Calculated properties

formula & symmetry & case & experiment & theory & remark & result \\
\hline
monoclinic PtS₅SeSn₂ & No. 8 & two-dimensional structure, 2L & - & vdW-DF-C09 & doubtful & electron affinity χ 4.86 eV \\
orthorhombic ordered In₀.₄Ga₀.₆As₀.₆Sb₀.₄ & No. 44 & (100) surface plane, 4.2 Å thick & - & HSE & - & electron affinity χ 3.53 eV \\
Bi₄Sc₅Se & - & thin (001)-oriented layer, slab thickness of about 15 Å, indexed in the ordered cell, Bi atoms nearest the surface replaced with In & - & GGA-PBEsol & - & avg. NN distance rNN 2.810 Å; out-of-plane distance between the outermost atoms 12.54 Å; nearest-neighbor distance between a substituted site and the rest of the film 2.981 Å \\
Hf3Ta2NbC6 & P-3m1 & Ti substituting for Hf (site 2 of 2), 1 in 9 & - & HSE & - & substitutional energy 0.27 eV \\
monoclinic MoN₃W₂ & No. 5 & neutral W_Mo, 36-site supercell & - & r²SCAN & - & mean outward NN displacement Δr around the defect -0.032 Å; max. displacement of host atoms 0.036 Å \\
CdPbHg6Se8 & Pm & - & - & r²SCAN & - & formation energy referenced to the Pmn21 phases of CdHg₃Se₄ and PbHg₃Se₄ 4.418 meV/atom \\
tetragonal CuNb₂Ti & No. 99 & - & - & PET-MAD-S 1.6 (machine-learned potential) & - & lowest Γ-point phonon frequency excluding acoustic modes (imaginary reported as negative) 124.6 cm-1 \\
trigonal AlBInP₃ & No. 156 & (112̄0) surface plane, 3.7 Å thick & - & r²SCAN & - & surface energy γ 0.39 J/m^2 \\
monoclinic Pb₇S₃Se₄ & No. 12 & P_S (site 1 of 2), sublattice concentration 1/9 & - & GGA-PBEsol & doubtful & substitutional energy 1.82 eV \\
PtAgBi2O6 & R3 & neutral O vacancy (3-fold site), 30-atom cell, from the pure elements & - & BLYP & doubtful: it includes the strain energy of another functional's geometry & formation enthalpy 1.62 eV \\
orthorhombic Co₅IrRh₂ & No. 20 & - & - & PET-OMat-S (machine-learned potential) & - & G_VRH 102.1 GPa; isotropic Young's modulus in the Voigt–Reuss–Hill (VRH) scheme 226.1 GPa; maximum phonon frequency at Γ (simulation cell) 246.0 cm-1; formation energy referenced to the I4̄m2 phases of Rh₃Co₅ and Ir₃Co₅ 1.378 meV/atom; Voigt-Reuss-Hill Poisson ratio ν_VRH 0.108; vL (polycrystal) 4.434 km s⁻¹ \\
hexagonal BiRbSn & No. 186 & Pb_Sn, sublattice concentration 1/8 & - & AM05 & doubtful: it includes the strain energy of another functional's geometry & substitutional energy 0.10 eV \\
hexagonal Al₃As₂Sb & No. 186 & - & - & GGA-PBEsol & - & calculated bandgap energy 0.68 eV \\
HfTe2 & R-3m & sheet, 1 layer & - & rev-vdW-DF2 & - & density of states within about 0.2 eV of the Fermi energy 0.299 states/eV per atom \\
SiTe2 & C2/c & neutral Si interstitial, 36-atom cell & - & OFR2 & - & calculated largest energy gap near the Fermi level 0.211 eV; calculated energy gap between occupied and unoccupied states 0.000 eV \\
tetragonal Fe₃MnNi₄ & No. 139 & - & - & GGA-PBEsol & - & density of states within about 0.4 eV of the Fermi energy 1.097 states/eV per atom; DOS spin polarization near EF 6.33 %; maximum spin magnetic moment on a single atom 2.550 μB; magneto-crystalline anisotropy energy per atom (positive values indicate an easy axis) 0.055 meV/atom; E_MCA/V (easy axis positive) 0.815 MJ/m³; local orbital moment on the most magnetic species 0.017 μB \\
monoclinic ordered Mg₀.₅Zn₀.₂₅Cd₀.₂₅S & No. 8 & - & - & SevenNet-0 (machine-learned potential) & - & bulk modulus B0 57 GPa \\
triclinic In₂S₂Se₂Zn & No. 1 & P_Se (site 2 of 2), sublattice concentration 1/10 & - & r²SCAN & - & substitutional energy 1.94 eV \\
MgZn2N2 & P-3m1 & (10-11) surface, 12.8 Å film & - & optPBE-vdW & doubtful: it includes the strain energy of another functional's geometry & surface energy γ 0.94 J/m^2 \\
Mg2Pd4In3 & P-3m1 & (11-20) surface, 9.1 Å film & - & vdW-DF2 & - & density of states within about 0.2 eV of the Fermi energy 0.409 states/eV per atom \\
tetragonal HfInMg₂ & No. 123 & Ge_In, sublattice concentration 1/8 & - & N12 & - & density of states within about 0.4 eV of the Fermi energy 0.423 states/eV per atom \\
rhombohedral Ge₂Sr & No. 166 & neutral V_Sr, 24-atom simulation cell, Ge-rich chemical potentials & - & WC & doubtful: it includes the strain energy of another functional's geometry & formation enthalpy 1.36 eV \\
orthorhombic Cu₂S₃Si & No. 36 & - & a = 3.684, c = 6.004 Å (high-temperature form, 298 K, on the paper's own axes) & HSE & - & cell length a 6.424 Å; cell length b 11.01 Å; lattice parameter c 6.059 Å \\
Ti2ZnSn & P4/mmm & Al substituting for Sn, 1 in 8 & - & SOGGA11 & - & substitutional energy 0.20 eV \\
triclinic Cu₃S₈Ta₂Tl₃ & No. 1 & As_S (site 1 of 4), sublattice concentration 1/16 & - & r²SCAN+rVV10 & - & total spin magnetic moment of the cell 1 μB; maximum spin magnetic moment on a single atom 0.242 μB \\
CuAu-ordered CuInS₂ & No. 115 & Mn_Cu, sublattice concentration 1/8 & - & MACE-MPA-0 (machine-learned potential) & - & substitutional energy -0.05 eV \\
tetragonal Hf₂O₆Ti & No. 136 & (001) surface plane, 14.0 Å thick & - & HSE & - & surface energy γ 2.13 J/m^2 \\
rhombohedral Cd₂HgO₃ & No. 166 & - & - & HSE & - & cell length a 3.437 Å; lattice parameter c 26.73 Å; volumetric mass density 8.627 g/cm3; avg. NN distance rNN 2.146 Å; min. internuclear distance 1.962 Å \\
monoclinic Au₂PdSn₂ & No. 15 & (001) surface plane, 9.8 Å thick & - & rev-vdW-DF2 & doubtful & density of states within about 0.2 eV of the Fermi energy 0.500 states/eV per atom \\
Pd2Au3Sn2 & C2/m & (100) surface, 9.2 Å film & - & WC & - & surface energy γ 1.23 J/m^2 \\
orthorhombic As₃CsHg₂Mg₂ & No. 47 & - & - & HSE & - & cell length a 4.464 Å; cell length b 4.499 Å; lattice parameter c 10.98 Å; volumetric mass density 6.076 g/cm3; avg. NN distance rNN 2.837 Å; average distance from Cs to its 20 nearest neighbors 4.198 Å \\
Y6SbTe3S2 & C2/m & (010) surface, 12.3 Å film & - & GGA-PBEsol & - & work function 2.93 eV \\